Calculations on a Taᵢ center in tetragonal barium titanium oxide in P4mm, No. 99 with r²SCAN (remark: the perfect host is probably unstable at 0 K; the guest may have taken a host atom's site; this charge state isn't settled) yield a Bader charge of the Ta atom (defect charge +5) of 2.93 e and a Bader charge of the Ta atom (defect charge +4) of 2.97 e. With r²SCAN, we obtain for Ta on Al's site in YAG (Y3Al5O12) in Ia-3d (on the 16a site with 6 O neighbours at a mean 1.92 Å) a Bader charge of the Ta atom (defect charge +2) of 3.08 e, a Bader charge of the Ta atom (defect charge +1) of 2.61 e and a Bader charge of the Ta atom (defect charge -1) of 1.98 e.